PBE+D3(BJ) gives ReSSe [P-3m1] (remark: without LO-TO splitting) a maximum zone-center phonon frequency (no LO-TO splitting) of 378 cm-1.
PET-OMAD-S (machine-learned potential) predicts that ThCr2Si2-type BaRu₂As₂ (remark: without LO-TO splitting) has a maximum zone-center phonon frequency (no LO-TO splitting) of 277 cm-1.